Simulation summary

Task: estimate the MACE-MPA-0 (machine-learned potential) result for FeMn3B3C (Pm, #6).
Answer: E_f -0.32 eV per atom

Task: estimate the HSE06 hybrid DFT result for the (0 0 1) CrAsTe surface (P2_13, #198) (9.4 Å slab).
Answer: ionization potential (IP) 5.30 eV

Task: estimate the mBEEF result for SnPd2Y (P6_3/mmc, #194) (remark: doubtful: it includes the strain energy of another functional's geometry).
Answer: E_f -1.03 eV per atom

Q: What does PET-OMat-S (machine-learned potential) give for the (1 0 0) Pt4Ti surface (Imma, #74) (7.9 Å slab)?
A: The specific surface energy is 2.02 J m-2.

Q: What does r2SCAN meta-GGA give for CdAl11Ag3Au9Sr6 (P2, #3)?
A: The lattice parameter a is 6.337 Å, the unit cell dimension b is 10.72 Å and the c is 10.05 Å.

Q: What does DFT (PBEsol) give for Al5AgTi4 (P4/mmm, #123) (remark: without LO-TO splitting)?
A: The top zone-centre optical mode is 310 1/cm.

Task: estimate the DFT (PBEsol) result for the (0 0 1) Pd2Co surface (Immm, #71) (16.2 Å slab).
Answer: mean nearest-neighbour distance 2.605 Å, slab thickness between the outermost nuclei 14.69 Å and shortest interatomic distance 2.585 Å

Q: What does DFT (PBEsol) give for O at the F position (next to 8 F, 1 La, 1 Na and 2 Sr) in LaSrNaF6 (P3, #143) (doped with 8.33% oxygen)?
A: The net spin magnetic moment per cell is 1 Bohr magnetons and the largest atomic spin magnetic moment is 0.873 Bohr magnetons.